the Ag2 Sc1(110) surface [I4/mmm] (d_slab = 7.6 Å) was studied in DFT-r2SCAN, where its WF equals 4.04 eV.